First-principles data

We ran GLLB-SC on MgCd₂S₃ (P3m1, trigonal) (+2.4% biaxial strain in the (0001) plane) and found that its calculated E_g (direct) is 3.006 eV.
When BeIn2SiN4 (I-42m) is calculated with DFT-HSE06, the calculated E_g (direct) is 2.527 eV and the reciprocal of the direction-averaged inverse hole effective mass is 0.476 m_e.